optB88-vdW//rev-vdW-DF2 run on CHCC* dissociation into CHC* and C* on Ru(10-11) (remark: the same calculation in rev-vdW-DF2 missed its lab check) finished: forward activation barrier from the adsorbed reactant = 1.04 eV
optB88-vdW//rev-vdW-DF2 run on reaction Mo((CH3)3CN)2(N(CH3)2)2* → Mo(CH3C(CH2)(CH3)N)((CH3)3CN)(N(CH3)2)2* + H* on Mo(321) precovered with 5.4 Al per nm², A = 1.67 nm² (remark: the same calculation in rev-vdW-DF2 missed its lab check on clean surfaces' barriers) finished: forward activation barrier from the adsorbed reactant = 0.78 eV, energy of the activated complex relative to the reactant in the gas phase = -2.25 eV